When Al substituting for Si in TiMoSi (space group Ima2) (1 in 8) is calculated with r2SCAN+D3(BJ)-ATM, the electronic DOS in a window of about ±0.4 eV centered on the Fermi energy is 0.710 states/eV per atom.
We ran DFT (r2SCAN) on an As2MnY(100) slab (space group P4/nmm) (3.9 Å thick) and found that its total magnetic moment per atom is 0.91 μ_B/atom.
When a neutral native Cd interstitial (Cd_i) in CdIn4O8Zn (space group F-43m) (28 atoms per supercell, pure elements as reference) is calculated with MACE-MPA-0+D3(BJ) (machine-learned potential), the defect formation enthalpy ΔHf is 2.64 eV.
When C3NNb2Ti2 (space group I4/mmm) is calculated with DFT-PBEsol, the electronic DOS in a window of about ±0.4 eV centered on the Fermi energy is 0.325 states/eV per atom and the formation energy referenced to the P4/mmm phases of TiNbN2 and TiNbC2 is -36.90 meV per atom.